DFT results

clean Al(111), surface Al atom (bonded to 9 Al, and to Co of the adsorbate; 0.2 Å above the adsorbate-free surface's top heavy atom; one of 3 alike) beside the adsorbed product of the step CoCp(CO)2 → Co(C5H5)(CO)* + CO*, adsorption density 0.91 nm⁻² | RPBE ΔSCF on r2SCAN+rVV10 geometries (remark: its lab check passed, but had no case like this; the product may have lower forms) | Al 2p3/2 BE (vs. E$_{F}$, one-point calibration to experiment) 72.83 eV | Al 2p3/2 CLS relative to the substrate component 0.18 eV
reaction of Si(OH)$_{3}$-OH with water, assisted by HF, that cleaves its Si-O bond in aqueous solution, 3 additional explicit H₂O, etchant at 1 mol L⁻¹, alternative pathway (associative) rather than the lowest found | ωB97M-V/SMD//B3LYP-D4 (remark: this method missed its lab check) | activation free energy at 25 °C (largest rise from the reactants or any earlier minimum) 84.0 kJ mol⁻¹
Si-N bond breaking by acid hydrolysis (H$_{3}$O⁺ in water, Si3N4 cluster model Si(NH$_{2}$)$_{3}$-NH$_{2}$), 6 extra explicit H2O, [etchant] = 1 M, associative pathway | ωB97M-V/SMD//B3LYP-D4 (remark: this method missed its lab check) | Gibbs energy ΔG of the post-reactive complex relative to the reactants at infinite separation (25 °C) -153.1 kJ mol⁻¹
wurtzite zinc oxide, oxygen monovacancy next to silver substituting for zinc (VO–AgZn), most stable geometry for each charge state | DFT-HSE06 (remark: not checked against measurements) | change in defect formation energy at -1.5% volumetric strain under hydrostatic deformation, charge state +1, Fermi level at the VBM 168 meV | change in defect formation energy at +1.5% volumetric strain under hydrostatic deformation, charge state +1, Fermi level at the VBM -187 meV | ΔE$_{form}$ (-2% biaxial strain, (001) plane, q = +1, E$_{F}$ at VBM) 203 meV | ΔE$_{form}$ (+2% biaxial strain, (001) plane, q = +1, E$_{F}$ at VBM) -325 meV | ΔE$_{form}$ (-1% strain, uniaxial stress ∥ [100], q = +1, E$_{F}$ at VBM, most stable orientation) 44 meV | ΔE$_{form}$ (+1% strain, uniaxial stress ∥ [100], q = +1, E$_{F}$ at VBM, most stable orientation) -39 meV